1. cubic YCs3Br6 (Fm-3m), at 6 gigapascals: DFT (LDA) volume 34.6 Å^3/atom
2. cubic Na2Te (Fm-3m), uniaxially strained by +2.4% along [111], zero transverse strain: HSE06@PBE calculated band gap 2.62 eV